Simulation summary

Task: estimate the GGA-PBE result for PdGeF8 (C2/c).
Answer: net magnetic moment 0.00 μB per atom

Q: What does GGA-PBE give for MgZr$_{2}$Nb (#225)?
A: The net magnetic moment is 0.00 μB per atom.

Task: estimate the r²SCAN result for Na2CaGeO4 (I-42m).
Answer: net magnetic moment 0.00 μB per atom

Task: estimate the r²SCAN result for CuAl (#187).
Answer: net magnetic moment 0.00 μB per atom

Task: estimate the r2SCAN+U result for CoPO$_{4}$ (#63).
Answer: net magnetic moment 0.00 μB per atom

Task: estimate the r2SCAN+rVV10 result for YFeO3 (Pnma).
Answer: net magnetic moment 0.00 μB per atom

Task: estimate the r²SCAN result for MgVS$_{2}$ (#166).
Answer: net magnetic moment 0.00 μB per atom

Task: estimate the r²SCAN result for CsCuNi$_{2}$S$_{4}$ (#65).
Answer: net magnetic moment 0.00 μB per atom

Q: What does GGA-PBE give for Mn2AlB2 MAB phase (Cmmm)?
A: The net magnetic moment is 0.00 μB per atom.

Task: estimate the r²SCAN result for Hg$_{5}$Ge$_{2}$Se$_{8}$ (#81).
Answer: net magnetic moment 0.00 μB per atom

Q: What does r²SCAN give for TiSi$_{5}$O$_{12}$ (#1)?
A: The net magnetic moment is 0.00 μB per atom.

Task: estimate the r2SCAN+rVV10 result for CuMgScS3 (P63mc).
Answer: net magnetic moment 0.00 μB per atom

Q: What does r²SCAN give for NpMnB$_{4}$ (#55)?
A: The net magnetic moment is 0.00 μB per atom.

Task: estimate the r²SCAN result for MnCo$_{2}$P (#82).
Answer: net magnetic moment 1.32 μB per atom

Task: estimate the r²SCAN result for PtIrF$_{8}$ (#3).
Answer: net magnetic moment 0.10 μB per atom

Task: estimate the r²SCAN result for Ta$_{10}$Ir$_{3}$Si$_{3}$N$_{2}$ (#189).
Answer: net magnetic moment 0.00 μB per atom

Q: What does HSEsol give for Cs$_{2}$CdI$_{4}$ (#121)?
A: The net magnetic moment is 0.00 μB per atom.

Task: estimate the r2SCAN+rVV10 result for CuI (P4/nmm).
Answer: net magnetic moment 0.00 μB per atom

Q: What does r2SCAN+rVV10 give for BC$_{3}$ (#194)?
A: The net magnetic moment is 0.00 μB per atom.

Q: What does GGA-PBE give for Ti$_{6}$ZnAl (#187)?
A: The net magnetic moment is 0.00 μB per atom.

Task: estimate the r²SCAN result for Gd$_{2}$NiSb$_{2}$ (#186).
Answer: net magnetic moment 0.00 μB per atom

Task: estimate the r²SCAN result for Rb$_{2}$HgCl$_{2}$F$_{2}$ (#139).
Answer: net magnetic moment 0.00 μB per atom

Q: What does GGA-PBE give for MgFe$_{6}$Ge$_{6}$ (#191)?
A: The net magnetic moment is 0.00 μB per atom.

Q: What does GGA-PBE give for Cs$_{6}$RbPdTe$_{2}$ (#5)?
A: The net magnetic moment is 0.00 μB per atom.